3C-carborundum in No. 216, O dopant on a C site (O_C), charge +2, no free-carrier scattering | HSE06 (partly with r²SCAN force constants) + T-matrix and Boltzmann transport (remark: the same calculation in r2SCAN missed its lab check on dopants that give free carriers; the defect's scattering is probably a little low; may not be converged in the phonon mesh) | critical defect concentration for a 10% drop in κ_L at 300 K 7.2e+18 cm^-3 | critical defect concentration for a 50% drop in κ_L at 300 K 1.5e+20 cm^-3
aluminium nitride (AlN), Cr dopant on an Al site (Cr_Al), charge +1, 2 unpaired electrons, no free-carrier scattering, averaged over directions | r²SCAN + T-matrix and Boltzmann transport (remark: this method missed its lab check on dopants that give free carriers; the defect's scattering is probably a little low; leaves out scattering by the defect's spin or reorientation) | critical defect concentration for a 10% drop in κ_L at 300 K 1.2e+19 cm^-3 | critical defect concentration for a 50% drop in κ_L at 300 K 1.9e+20 cm^-3
cubic boron monoarsenide, Cl dopant on an As site (Cl_As), neutral, 2 unpaired electrons | HSE06 (partly with r²SCAN force constants) + T-matrix and Boltzmann transport (remark: the same calculation in r2SCAN missed its lab check; leaves out scattering by the defect's spin or reorientation; from a small supercell, whose images affect the defect strongly) | critical defect concentration for a 10% drop in κ_L at 300 K 4.4e+17 cm^-3 | critical defect concentration for a 50% drop in κ_L at 300 K 4.5e+18 cm^-3
IGZO (ZnInGaO4) in No. 160, interstitial Mg (Mg_i), ordered model, charge +2, no free-carrier scattering, averaged over directions | r²SCAN + T-matrix and Boltzmann transport (remark: this method missed its lab check on dopants that give free carriers; the defect's scattering is probably a little low; the real, disordered material conducts heat much less well) | critical defect concentration for a 10% drop in κ_L at 300 K 3.1e+19 cm^-3 | critical defect concentration for a 50% drop in κ_L at 300 K 8e+20 cm^-3
α-aluminium oxide in No. 167, Cd dopant on an Al site (Cd_Al), charge -1, no free-carrier scattering, averaged over directions | PBEsol (partly with r²SCAN force constants) + T-matrix and Boltzmann transport (remark: the same calculation in r2SCAN missed its lab check on dopants that give free carriers; the defect's scattering is probably a little low; may not be converged in the phonon mesh) | critical defect concentration for a 10% drop in κ_L at 300 K 1.9e+19 cm^-3 | critical defect concentration for a 50% drop in κ_L at 300 K 3.7e+20 cm^-3
carbon (C) in No. 227, Sc substitutional (Sc_C), charge +1, no free-carrier scattering | PBEsol (partly with r²SCAN force constants) + T-matrix and Boltzmann transport (remark: the same calculation in r2SCAN missed its lab check on dopants that give free carriers; rough, as its electronic state depends on the k-points; rough, as it relaxed to another structure than r2SCAN's; that move may be an artifact of one k-point; rough, as its distortion may be an artifact of one k-point) | critical defect concentration for a 10% drop in κ_L at 300 K 1.1e+18 cm^-3 | critical defect concentration for a 50% drop in κ_L at 300 K 1.5e+19 cm^-3
BN in F-43m, La on B's site, neutral | r²SCAN + T-matrix and Boltzmann transport (remark: this method missed its lab check) | critical defect concentration for a 10% drop in κ_L at 300 K 2.2e+18 cm^-3 | critical defect concentration for a 50% drop in κ_L at 300 K 3.6e+19 cm^-3